First-principles data

## monoclinic Co3NiSiGe [Pm]
MACE-MPA-0 (machine-learned potential) results
V/N: 11.1 Å³ per atom

## inverse Heusler Mn2RuSi (110) [F-43m], 4.0 Å film
PBE results
vacuum work function: 4.38 eV

## NbWMo2 [Cmm2]
PET-MAD-S 1.6 (machine-learned potential) results
V/N: 16.3 Å³ per atom

## orthorhombic TiMnGa2 [Pmmm]
PBEsol results
total magnetic moment per atom: 0.56 Bohr magnetons per atom